DFT results

- cubic Ru2P in #225, (111) facet, thickness t = 6.3 Å: r2SCAN DOS within ~0.2 eV of EF 1.340 states/eV per atom
- orthorhombic Nb2CN in #59, (010) facet, thickness t = 8.8 Å: PBEsol (remark: doubtful) DOS within ~0.2 eV of EF 0.379 states/eV per atom
- monoclinic Au5Ag in #12: r2SCAN DOS within ~0.2 eV of EF 0.255 states/eV per atom
- orthorhombic AuIn4 in #68, (110) facet, thickness t = 8.6 Å: PBEsol DOS within ~0.2 eV of EF 0.411 states/eV per atom
- Au2Cu in P-3m1, (0001) surface, 13.4 Å film: PBE DOS within ~0.2 eV of EF 0.299 states/eV per atom
- orthorhombic Au2InSn in #31, (100) facet, thickness t = 4.0 Å: PBE (remark: doubtful) DOS within ~0.2 eV of EF 0.340 states/eV per atom
- hexagonal Pd3Zn in #194: LDA DOS within ~0.2 eV of EF 1.107 states/eV per atom
- L11 PtCu, (11-20) facet, thickness t = 9.6 Å: AM05 DOS within ~0.2 eV of EF 0.603 states/eV per atom
- Ga2Al3 in Immm, (010) surface, 6.2 Å film: rSCAN (remark: doubtful: the k-mesh, or the interpolation on it, may be too coarse) DOS within ~0.2 eV of EF 0.228 states/eV per atom
- orthorhombic Fe2SiP in #26, (010) facet, thickness t = 5.9 Å: PBEsol (remark: doubtful) DOS within ~0.2 eV of EF 1.420 states/eV per atom
- Li2AgCd, (100)-oriented film, roughly 11 Å in thickness, corresponding to a {110} face of the cubic parent: PBE (remark: doubtful) DOS within ~0.2 eV of EF 0.403 states/eV per atom
- Sr2N in R-3m: PBE DOS within ~0.2 eV of EF 0.321 states/eV per atom, mean magnitude of the group velocity on the Fermi surface 4.655 10⁵ m/s
- orthorhombic TiNbSi2 in #71, (100) facet, thickness t = 7.2 Å: PBEsol DOS within ~0.2 eV of EF 0.697 states/eV per atom
- trigonal Ni2In3 in #164, (0001) facet, thickness t = 15.8 Å: LDA DOS within ~0.2 eV of EF 0.372 states/eV per atom
- orthorhombic TiCoSi in #62, (010) facet, thickness t = 5.5 Å: PBE DOS within ~0.2 eV of EF 0.772 states/eV per atom
- rock-salt HfN: PBE DOS within ~0.2 eV of EF 0.312 states/eV per atom, mean magnitude of the group velocity on the Fermi surface 10.64 10⁵ m/s
- TiN, (110) facet, thickness t = 7.5 Å: PBEsol DOS within ~0.2 eV of EF 0.495 states/eV per atom
- InAl6 in C2/m, (100) surface, 4.7 Å film: PBE DOS within ~0.2 eV of EF 0.433 states/eV per atom
- orthorhombic Lu2Al2GeSi in #44, (100) facet, thickness t = 7.9 Å: PBEsol DOS within ~0.2 eV of EF 0.443 states/eV per atom
- orthorhombic ordered NiGe0.5Si0.5 in #31, (100) facet, thickness t = 5.0 Å: PBE DOS within ~0.2 eV of EF 0.450 states/eV per atom
- trigonal CSi2 in #164, (10-10) facet, thickness t = 11.1 Å: rev-vdW-DF2 DOS within ~0.2 eV of EF 0.214 states/eV per atom
- NiTi2 in Fm-3m: PBEsol DOS within ~0.2 eV of EF 1.823 states/eV per atom, mean magnitude of the group velocity on the Fermi surface 2.073 10⁵ m/s
- AuCu4 in R-3m: vdW-DF-C09 DOS within ~0.2 eV of EF 0.288 states/eV per atom
- AgInSTe in R3m: PBE+D3(BJ) DOS within ~0.2 eV of EF 0.364 states/eV per atom, mean magnitude of the group velocity on the Fermi surface 5.236 10⁵ m/s